First-principles data

We ran r²SCAN+rVV10 on the band of the symmetric Rh-N stretch of NH2 bonded to two Rh (2 modes per cell) at the reacting site after the step N2H4 → NH2* + NH2* (N2H4 dissociates at its N-N bond) on clean Rh(111) (lateral cell size 1.0 nm²) (remark: such values missed their lab check in r2SCAN+rVV10; the product may have lower forms) and found that its lowest harmonic frequency in the band is 504 cm⁻¹ and its highest harmonic frequency in the band is 514 cm⁻¹.
We ran r²SCAN+rVV10 on the band of the bend of CH bonded to two C and Zr (mixed with the C-C stretch of CH bonded to two C and Zr; the 4th highest in wavenumber of 6 such; 2 modes per cell) at the reacting site after the step O-SiMe3* + ZrCp(NMe2)3 → O-Zr(C5H5)(NMe2)2* + SiMe3(NMe2) (earlier: SiMe3(NMe2) binds at O-H and loses NMe2 as HNMe2) on Q³ α-cristobalite SiO2(101) surface (4.9 SiOH nm⁻²) (lateral cell size 1.6 nm²) (remark: such values missed their lab check in r2SCAN+rVV10; the product may have lower forms) and found that its lowest harmonic frequency in the band is 1031 cm⁻¹ and its highest harmonic frequency in the band is 1047 cm⁻¹.
When the band of the C-H stretch of CH3 bonded to N (the higher in wavenumber of 2 such; 2 modes per cell) at the reacting site after the step SiMe3* → SiMe2* + Me* (earlier: SiMe3(NMe2) dissociates at its bond to NMe2) on clean Ir(111) (lateral cell size 1.0 nm²) is calculated with r²SCAN+rVV10 (remark: such values missed their lab check in r2SCAN+rVV10; the product may have lower forms), the lowest harmonic frequency in the band is 3004 cm⁻¹ and the highest harmonic frequency in the band is 3011 cm⁻¹.
We ran r²SCAN+rVV10 on the band of the O-H stretch of OH bonded to three La (7 modes per cell) on hydroxylated hexagonal La2O3(0001), with 10.0 OH per nm² (1.2 nm² cell) (remark: such values missed their lab check in r2SCAN+rVV10; one of several forms of this termination) and found that its lowest harmonic frequency in the band is 3764 cm⁻¹, its highest harmonic frequency in the band is 3817 cm⁻¹, its harmonic vibrational frequency for an electric field normal to the surface is 3802 cm⁻¹ and its harmonic frequency for in-plane polarization is 3785 cm⁻¹.
We ran r²SCAN+rVV10 on the band of the antisymmetric Al-C stretch of CH3 bonded to Al (the lower in wavenumber of 2 such; 2 modes per cell) at the reacting site after the step O-SiMe3* + Al2Me6 → O-Al2Me5* + SiMe4 (earlier: SiMe3(NMe2) binds at O-H and loses NMe2 as HNMe2) on hydroxylated (0001) surface of α-Al2O3 at a bridging OH coverage of 15.3 nm⁻² (lateral cell size 1.4 nm²) (remark: such values missed their lab check in r2SCAN+rVV10; the product may have lower forms; less sure, as it couples to atoms that were held) and found that its lowest harmonic frequency in the band is 569 cm⁻¹, its highest harmonic frequency in the band is 596 cm⁻¹, its harmonic vibrational frequency for an electric field normal to the surface is 572 cm⁻¹ and its harmonic frequency for in-plane polarization is 594 cm⁻¹.
When the band of the Si-O stretch of OH bonded to Si (mixed with the bend of OH bonded to Si; motion of the slab's own bonds; 9 modes per cell) at the reacting site after the step O-H* + HfCl4 → O-HfCl3* + HCl on fully OH-covered Si-face 4H-SiC(0001) surface (one OH on each surface Si) (lateral cell size 1.0 nm²) is calculated with r²SCAN+rVV10 (remark: an idealized termination; the product may have lower forms), the lowest harmonic frequency in the band is 837 cm⁻¹, the highest harmonic frequency in the band is 936 cm⁻¹, the harmonic vibrational frequency for an electric field normal to the surface is 900 cm⁻¹ and the harmonic frequency for in-plane polarization is 884 cm⁻¹.
When the band of the symmetric C-H stretch of CH3 bonded to Pt (3 modes per cell) at the reacting site after the step Pt(MeCp)Me3 → C9H15Pt* + H* (Pt(MeCp)Me3 dissociates at a C-H bond of the ring's methyl) on Ru(0001) with 0.25 ML of O in hcp hollows, (2×2) (lateral cell size 1.0 nm²) is calculated with r²SCAN+rVV10 (remark: such values missed their lab check in r2SCAN+rVV10; the product may have lower forms), the lowest harmonic frequency in the band is 2996 cm⁻¹ and the highest harmonic frequency in the band is 3020 cm⁻¹.
When the band of the Ga-O stretch of OH2 bonded to Ga (mixed with the torsion of OH bonded to Ga; 4 modes per cell) on GaN(0001) covered by 3/4 ML OH + 1/4 ML H2O at Ga atop sites (lateral cell size 1.0 nm²) is calculated with r²SCAN+rVV10 (remark: the slab has an unscreened polarization field), the lowest harmonic frequency in the band is 469 cm⁻¹ and the highest harmonic frequency in the band is 489 cm⁻¹.
We ran r²SCAN+rVV10 on the band of the bend of OH bonded to three Ti (the lower in wavenumber of 2 such; 5 modes per cell) on O-terminated TiN(111) (a full O layer at the next N sites) with H on 1/3 of the O atoms (lateral cell size 0.9 nm²) (remark: such values missed their lab check in r2SCAN+rVV10; an idealized termination) and found that its lowest harmonic frequency in the band is 620 cm⁻¹ and its highest harmonic frequency in the band is 627 cm⁻¹.
We ran r²SCAN+rVV10 on the band of the antisymmetric C-H stretch of CH3 bonded to Si (6 modes per cell) at the reacting site after the step O-H* + SiMe3(NMe2) → O-SiMe3* + HNMe2 on β-Si3N4(0001) with 6.0 OH and 6.0 NH per nm² (1.5 nm² cell) (remark: such values missed their lab check in r2SCAN+rVV10; the product may have lower forms) and found that its lowest harmonic frequency in the band is 3081 cm⁻¹ and its highest harmonic frequency in the band is 3101 cm⁻¹.
We ran r²SCAN+rVV10 on the band of the antisymmetric Si-C stretch of CH3 bonded to Si (mixed with the rock of CH3 bonded to Si; 2 modes per cell) at the reacting site after the step O-H* + SiMe3(NMe2) → O-SiMe3* + HNMe2 on amorphous InGaZnO4 slab bearing 6.9 OH per square nanometer of surface (lateral cell size 1.2 nm²) (remark: such values missed their lab check in r2SCAN+rVV10; one small patch, and a learned potential made the glass; the product may have lower forms) and found that its lowest harmonic frequency in the band is 676 cm⁻¹ and its highest harmonic frequency in the band is 681 cm⁻¹.
When the band of the C-H stretch of CH bonded to two C and Co (the lower in wavenumber of 2 such; 2 modes per cell) at the reacting site after the step CoCp(CO)2 → Co(C5H5)(CO)* + CO* on clean Mo(110) (lateral cell size 1.1 nm²) is calculated with r²SCAN+rVV10 (remark: such values missed their lab check in r2SCAN+rVV10; the product may have lower forms), the lowest harmonic frequency in the band is 3149 cm⁻¹ and the highest harmonic frequency in the band is 3163 cm⁻¹.
We ran r²SCAN+rVV10 on the band of the S-H stretch of weakly hydrogen-bonded SH bonded to Ge (3 modes per cell) on germanium (100)-(2×1) surface with one SH group and one hydrogen atom per dimer and the groups lined up on one side of the row (lateral cell size 1.3 nm²) and found that its lowest harmonic frequency in the band is 2572 cm⁻¹ and its highest harmonic frequency in the band is 2621 cm⁻¹.
We ran r²SCAN+rVV10 on the band of the rock of CH3 bonded to Si (the higher in wavenumber of 2 such; 3 modes per cell) at the reacting site after the step O-H* + SiMe3(NMe2) → O-SiMe3* + HNMe2 on hydroxylated m-ZrO2(-111) with 4.5 bridging OH/nm² (lateral cell size 1.3 nm²) (remark: such values missed their lab check in r2SCAN+rVV10; the product may have lower forms) and found that its lowest harmonic frequency in the band is 831 cm⁻¹ and its highest harmonic frequency in the band is 857 cm⁻¹.